First-principles data

* NaAlH4 (I41/a), (101) surface, 9.0 Å film: DFT-PBEsol calculated minimum vertical band gap 4.269 eV